{"compound": "Hg2Zn5S6Te", "space_group": "No. 160", "system": "(0001) in-plane biaxial strain of -2%", "method": "DFT-PBEsol", "ε_⊥ (normal to the (0001) plane) [%]": 1.520}